When tetragonal LaPtAl<sub>3</sub> (I4mm) is calculated with PBE, the magnetic moment is 0.00 μB per atom.